formula	space group	system	theory	remark	result
Al₄In₃P₆As	#8	neutral In vacancy (site 3 of 3), 42-atom cell	hybrid DFT (HSE06)	doubtful: the moment doesn't fit the electron count, so bands are partly filled on this k-mesh	calculated width of the largest electronic gap close to EF 1.079 eV; calculated occupied-unoccupied gap 0.000 eV; net spin magnetization integrated over the cell 2 μ_B; largest on-site spin moment 0.467 μ_B
silver tetracyanoborate (AgBC₄N₄)	#215	Na at the Ag position, 1 in 4	hybrid DFT (HSE06)	-	calculated width of the largest electronic gap close to EF 6.119 eV; calculated occupied-unoccupied gap 6.119 eV
Ga₃In₄N₇	#160	neutral N vacancy (site 5 of 7), 42-atom cell	HISS	-	calculated width of the largest electronic gap close to EF 1.754 eV; calculated occupied-unoccupied gap 0.000 eV; net spin magnetization integrated over the cell 1 μ_B; largest on-site spin moment 0.057 μ_B
Ga₃Cu₃Se₂Te₄	#5	Ni at the Cu position (site 3 of 3), 8.33% Ni	hybrid DFT (HSE06)	-	calculated width of the largest electronic gap close to EF 1.185 eV; calculated occupied-unoccupied gap 1.185 eV; net spin magnetization integrated over the cell 1 μ_B; largest on-site spin moment 0.954 μ_B